Simulation summary

Compound & Symmetry & Theory & Theoretical electronic band gap [eV] \\
\hline
Nb4TiMo3 & P4/mmm, no. 123 & HSE06 & 0.00 \\
Pd10CdIn & C2/m, no. 12 & HSE06 & 0.00 \\